DFT results

Q: What does MACE-MPA-0+D3(BJ) (machine-learned potential) give for Br substituting for O (6-fold site) in CsNaTiO3 (Cmcm) (1 in 24) (remark: doubtful: it relaxed to a cell whose proportions differ from the given one's by over 8%)?
A: The substitution energy is 3.39 eV.